With r2SCAN+D3(BJ), we obtain for Na$_2$HgTe$_2$ [No. 139] (remark: without LO-TO splitting) a highest-frequency Γ mode without LO–TO splitting of 209 cm⁻¹.
Calculations on SrLaFe [No. 63] with DFT-PBEsol (remark: without LO-TO splitting) yield a highest-frequency Γ mode without LO–TO splitting of 242 cm⁻¹.
Calculations on N$_2$S$_3$O$_2$ [No. 15] (at 4 GPa) with PET-OMat-S+D3(BJ) (machine-learned potential) (remark: without LO-TO splitting) yield a highest-frequency Γ mode without LO–TO splitting of 1112 cm⁻¹.
With DFT (LDA), we obtain for HfSn$_2$O$_6$ [No. 162] ([0001] axis strained by +2.4%, remaining dimensions unchanged) (remark: without LO-TO splitting) a highest-frequency Γ mode without LO–TO splitting of 701 cm⁻¹.